Task: estimate the PET-OMat-S (machine-learned potential) result for Mo3Nb2TaW3 in Cm, #8.
Answer: formation energy per atom -0.08 eV per atom